Formula & Symmetry & Functional & Excess enthalpy over a mechanical mixture of P31m Rh$_{3}$P$_{3}$I$_{5}$Cl and P31m Ir$_{3}$P$_{3}$I$_{5}$Cl [meV per atom] \\
\hline
monoclinic Ir$_{2}$RhP$_{3}$I$_{5}$Cl & Cm, no. 8 & DFT (LDA) & -2.139 \\